K2AuBi (Cmcm) / r2SCAN+rVV10 / bulk modulus 19 GPa
Fe5 Sn1 (P-3m1) / PBEsol / bulk modulus 169 GPa